Simulation summary

## Cu$_3$VSe$_4$(100) with an Ir(100) overlayer, lattice match 2
r2SCAN+rVV10 results
shortest distance across: 2.45 Å

## AlInAs$_2$(100) [zincblende (110)] with a V$_2$GaC(10$\bar{1}$0) overlayer
r2SCAN+rVV10 results
shortest distance across: 2.52 Å
interface dipole: -0.0916 eV

## PbSe(111) with a TiTe$_2$(0001) overlayer
r2SCAN+rVV10 results
shortest distance across: 3.29 Å
interface dipole: 0.667 eV

## ZnO$_2$H$_2$(010) with a TiSe$_2$(0001) overlayer
r2SCAN+rVV10 results
shortest distance across: 2.64 Å
interface dipole: -0.572 eV

## Fm-3m Cu(110) on Fm-3m LuN(100), fit 2
r2SCAN+rVV10 results
shortest distance across: 1.99 Å
interface dipole: 1.69 eV

## ZnSiAs$_2$(100) with a WP$_2$(021) overlayer
r2SCAN+rVV10 results
shortest distance across: 2.21 Å
interface dipole: 0.975 eV

## ScAlO$_3$(110) with an Au(111) overlayer
r2SCAN+rVV10 results
shortest distance across: 2.31 Å
interface dipole: 0.997 eV

## SiC(100) (F$\bar{4}$3m) with a RhSi(100) overlayer
r2SCAN+rVV10 results
shortest distance across: 1.82 Å